Computed values

formula & space group & functional & net magnetic moment μ [μ_B/atom] \\
\hline
CuMn₂SnO₆ & R3 & r2SCAN & 0.7 \\